a mean-field microkinetic model on rev-vdW-DF2 (worse than guessing on published processes) predicts that thermal ALD of Ir on Ir(111) from IrH(CO)4, then H2O2 (doses: 10 Pa for 2 s then 100 Pa for 10 s, with 5 s purges) (remark: this model missed its lab check; the model has no sink for the precursor's carbon, so any that stays limits growth; unlimited, CVD-like growth from an endless supply of gas) has a net growth per cycle of iridium at a deposition temperature of 100 °C of 6.3 atoms/nm², a net growth per cycle of iridium at a deposition temperature of 200 °C of 1800 atoms/nm² and a net growth per cycle of iridium at a deposition temperature of 300 °C of 120000 atoms/nm².